Calculated properties

Ti₄C₃N in Pm-3m, No. 221 was studied in DFT (LDA), where its density of states within about 0.2 eV of the Fermi level equals 0.218 states/eV per atom, its shear modulus (Hill average) equals 215.5 GPa, its Young's modulus (Hill average) equals 518.7 GPa, its elastic constant C11 equals 617.3 GPa, its elastic constant C12 equals 128.9 GPa and its elastic constant C44 equals 198.2 GPa. Within DFT-r2SCAN, rock-salt SiC (+3.6% strain applied along the [111] axis) is found to have a density of states within about 0.2 eV of the Fermi level of 0.152 states/eV per atom and a mean Fermi velocity of 6.223 10⁵ m/s. PtNi₃Ge₂Si₂ in Pm, No. 6 (+1.5% biaxial strain in (001), no Poisson relaxation) was studied in DFT-PBEsol, where its density of states within about 0.2 eV of the Fermi level equals 0.313 states/eV per atom. Within DFT-r2SCAN, Pt₂Pd₂GeSi₃ in Pm, No. 6 is found to have a density of states within about 0.2 eV of the Fermi level of 0.239 states/eV per atom. Ta4WCN4 in P3m1 was studied in DFT-PBEsol, where its density of states within about 0.2 eV of the Fermi level equals 0.213 states/eV per atom. SnBi in I-4m2, No. 119 was studied in DFT-PBE, where its density of states within about 0.2 eV of the Fermi level equals 0.561 states/eV per atom and its mean Fermi velocity equals 10.29 10⁵ m/s. Within DFT (LDA), TaW₃Mo₂ in Cm, No. 8 (ε = -3% along [010], all other strain components zero) is found to have a density of states within about 0.2 eV of the Fermi level of 0.417 states/eV per atom, an energy relative to the unstrained cell of 22.65 meV/atom and a uniaxial stress, positive in tension of -16.04 GPa. ThAu in Cmcm, No. 63 (+0.5% equibiaxial strain in (001)) was studied in r2SCAN+SOC, where its density of states within about 0.2 eV of the Fermi level equals 1.011 states/eV per atom and its mean Fermi velocity equals 3.214 10⁵ m/s. Within DFT-r2SCAN, TaW₂Mo₂C₅ in P3m1, No. 156 (under an applied pressure of 1.5 GPa) is found to have a density of states within about 0.2 eV of the Fermi level of 0.262 states/eV per atom. Within DFT-PBEsol, CoCu₂Ni in Cmmm, No. 65 (with the lattice vectors of CoPt₂Ni) is found to have a density of states within about 0.2 eV of the Fermi level of 1.578 states/eV per atom, a mean Fermi velocity of 1.901 10⁵ m/s, a spin polarisation near the Fermi level of -77.23 % and a largest spin moment on one atom of 1.790 μB. MoCrSi₂S₂ in P2/m, No. 10 was studied in DFT-PBEsol (remark: not the ground state), where its density of states within about 0.2 eV of the Fermi level equals 0.667 states/eV per atom, its spin polarisation near the Fermi level equals 19.52 % and its largest spin moment on one atom equals 0.893 μB. Within SCAN, Sr2ZrNbO6 in I4/m is found to have a density of states within about 0.2 eV of the Fermi level of 0.250 states/eV per atom. Within DFT-PBEsol, alpha-Hf is found to have a density of states within about 0.2 eV of the Fermi level of 0.811 states/eV per atom and a mean Fermi velocity of 3.914 10⁵ m/s. Within r2SCAN+SOC, LuOs3B2 in P6/mmm (-1.6% biaxial strain in the (10-10) plane) is found to have a density of states within about 0.2 eV of the Fermi level of 0.511 states/eV per atom. Within DFT-PBE, Mn₂PtNi₅ in P4/mmm, No. 123 is found to have a density of states within about 0.2 eV of the Fermi level of 0.940 states/eV per atom, a spin polarisation near the Fermi level of 5.97 % and a largest spin moment on one atom of 3.244 μB. Within DFT (LDA), FeCoNi₂ in Pmm2, No. 25 (+1% strain applied along the [001] axis) is found to have a density of states within about 0.2 eV of the Fermi level of 1.103 states/eV per atom, a mean Fermi velocity of 2.497 10⁵ m/s, a spin polarisation near the Fermi level of -66.24 %, a largest spin moment on one atom of 2.583 μB, an energy relative to the unstrained cell of 0.936 meV/atom and a uniaxial stress, positive in tension of 2.921 GPa. Within revTPSS, ordered Sn₀.₂₅Si₀.₂₅Ge₀.₅ in R3m, No. 160 (-0.8% strain applied along the [0001] axis) is found to have a density of states within about 0.2 eV of the Fermi level of 0.046 states/eV per atom, an energy relative to the unstrained cell of 0.590 meV/atom and a uniaxial stress, positive in tension of -0.965 GPa. A sheet of SnCl₅ was studied in DFT (LDA), where its density of states within about 0.2 eV of the Fermi level equals 0.728 states/eV per atom. Within DFT-r2SCAN, Sr2PbSnO6 in P4/mmm (remark: doubtful) is found to have a density of states within about 0.2 eV of the Fermi level of 0.021 states/eV per atom. Within revPBE, ZrN in Fm-3m (on the lattice of NbN) is found to have a density of states within about 0.2 eV of the Fermi level of 0.298 states/eV per atom. Y₄Te₂Se in R-3m, No. 166 was studied in DFT-PBEsol, where its density of states within about 0.2 eV of the Fermi level equals 0.897 states/eV per atom. tetragonal PdF₂ was studied in DFT-r2SCAN, where its density of states within about 0.2 eV of the Fermi level equals 0.836 states/eV per atom. Sn4Ge3 in C2/m (-2.4% biaxial strain in the (010) plane) was studied in DFT-PBE, where its density of states within about 0.2 eV of the Fermi level equals 0.464 states/eV per atom and its mean in-plane stress, positive in tension equals -0.984 GPa. Within DFT (LDA), Ni2In-type Cu₂In (under an applied pressure of 7.5 GPa) is found to have a density of states within about 0.2 eV of the Fermi level of 0.183 states/eV per atom. L12 TaIr₃ was studied in DFT-PBEsol, where its density of states within about 0.2 eV of the Fermi level equals 0.370 states/eV per atom and its mean Fermi velocity equals 5.988 10⁵ m/s. Mn5Co3N2 in Pmm2 (+2.4% shear strain between [010] and [100]) was studied in DFT (LDA) (remark: doubtful), where its density of states within about 0.2 eV of the Fermi level equals 0.812 states/eV per atom, its spin polarisation near the Fermi level equals 30.17 %, its largest spin moment on one atom equals 2.612 μB, its energy relative to the unstrained cell equals 2.248 meV/atom and its shear stress equals 3.090 GPa. Within DFT-PBE, CrN in P-6m2 (-2.4% biaxial strain in the (11-20) plane) is found to have a density of states within about 0.2 eV of the Fermi level of 0.713 states/eV per atom, a mean Fermi velocity of 3.331 10⁵ m/s, an energy relative to the unstrained cell of 27.61 meV/atom and a mean in-plane stress, positive in tension of -22.76 GPa. Within WC, TiPtSe₂Te₂ in Pm, No. 6 (remark: doubtful) is found to have a density of states within about 0.2 eV of the Fermi level of 0.215 states/eV per atom. NiCu₃ in R-3m, No. 166 was studied in DFT (LDA), where its density of states within about 0.2 eV of the Fermi level equals 0.533 states/eV per atom and its mean Fermi velocity equals 5.314 10⁵ m/s. ZrTi₃Si₃Ge in Pm, No. 6 (+1.2% equibiaxial strain in (001)) was studied in DFT-r2SCAN, where its density of states within about 0.2 eV of the Fermi level equals 0.276 states/eV per atom, its energy relative to the unstrained cell equals 3.677 meV/atom and its mean in-plane stress, positive in tension equals 3.217 GPa. Within r2SCAN+rVV10, TaMoSe4 in P-6m2 is found to have a density of states within about 0.2 eV of the Fermi level of 0.404 states/eV per atom. NiCu2Sn in P-6m2 was studied in DFT (LDA), where its density of states within about 0.2 eV of the Fermi level equals 0.571 states/eV per atom and its mean Fermi velocity equals 5.896 10⁵ m/s.